Computed values

Q: What does the study of a defect in DD-RSH-CAM (with r2SCAN+rVV10's lattice and size correction) give for interstitial S in HgZn3Te4 (space group Pmn21)?
A: The defect's donor level by DD-RSH-CAM, below the conduction-band bottom is 1.94 eV, the defect's acceptor level by DD-RSH-CAM, above the valence-band top is 1.73 eV and the defect's deepest level by DD-RSH-CAM, from the nearer band edge is 0.36 eV.

Q: What does HSE give for Mn2CaO4 marokite?
A: The largest atomic moment is 3.27 μB, the magnetisation is 0.00 T and the lead of parallel spins over the best other order is -45 meV per magnetic atom.
Experiment gives Mn2CaO4 (Pbcm) an ordered moment of 3.6 μB (orthorhombic, for Mn, 4.2 K).

Q: What does r²SCAN give for monoclinic ZnBa15O4F24 (space group Cm)?
A: The volume is 21.0 Å³/atom.

Task: estimate the r²SCAN result for a (111)-oriented surface of tetragonal Hg3Zr5 (space group I4/mcm).
Answer: work function 3.83 eV

Q: What does r²SCAN give for the O_i defect in hexagonal Zr2GeN (space group P63/mmc)?
A: The binding energy of one added O atom is 2.79 eV, the volume that one added O atom takes up is 6.4 Å³ and the change of the cell's net moment with one O atom added is 0.00 μB.

Q: What does r²SCAN give for orthorhombic AgSrGe2 (space group Cmcm)?
A: The density is 6.15 g/cm³, the energy above competing phases is 70 meV/atom, the cohesive energy is 3.49 eV/atom and the states at Fermi level is 0.26 per eV per atom.

Q: What does r²SCAN give for a (110)-oriented surface of monoclinic BaBr2O6 (space group C2/c)?
A: The surface energy is 0.30 J/m2.

Task: estimate the r²SCAN result for Zn2TiO4 (space group I-42d).
Answer: calculated band gap 3.77 eV
As measured, Zn2TiO4 (cubic inverse spinel, Fd-3m) has an optical gap of 3.56 eV (direct Tauc plot, phase assigned within multiphase powder, diffuse reflectance Tauc plot).